- B2NP in P-6m2: GFN1-xTB (tight binding) (remark: doubtful: it relaxed to a cell whose proportions differ from the given one's by over 8%) VRH shear modulus G 18.23 GPa, modulus of elasticity (Hill average) 51.77 GPa, C11 402.9 GPa, C12 391.8 GPa, C13 11.99 GPa, C33 30.36 GPa
- CdBa2O3 in C2/c: MACE-MPA-0 (machine-learned potential) VRH shear modulus G 23.51 GPa, modulus of elasticity (Hill average) 61.59 GPa, Poisson's ratio ν_H in the Hill approximation 0.310, speed of sound (longitudinal, polycrystalline) 3.797 km/s, transverse elastic wave velocity in the polycrystal 1.993 km/s, Debye characteristic temperature from elastic data 243.1 K